Simulation summary

With r2SCAN, we obtain for a Zn atom (bonded to 4 O; 2.87 Å from the defect) at interstitial H (charge -1; as H on metal; nearest metals Zn at 1.6 Å, Zn at 1.6 Å, Zn at 2.6 Å, Zn at 2.7 Å and Zn at 2.9 Å) in amorphous indium-zinc oxide (1:5 In:Zn) (remark: such values missed their lab check; a learned potential made the glass; the structure isn't a minimum in HSE06; usually not the lowest form at this charge; includes a lasting rearrangement of the glass) a ⁶⁷Zn NQCC (C_Q) of 11.7 MHz and an asymmetry parameter η of the electric field gradient tensor of 0.60.
With rev-vdW-DF2, we obtain for the H2 adsorption complex on clean Cu(100) (molecular adsorbate, areal density 0.99 nm⁻²) (remark: the same calculation in r2SCAN+rVV10 missed its lab check) an adsorption energy, defined as E(adsorbate/surface) − E(surface) − E(free adsorbate) of -0.04 eV.